Computed values

## monoclinic FeCoNi4B6 (Cm)
DFT-LDA results
remark: doubtful: it includes the strain energy of another functional's geometry
energy of mixing from CoNi2B3 and FeNi2B3 in the C2/m structure: -2.179 meV/atom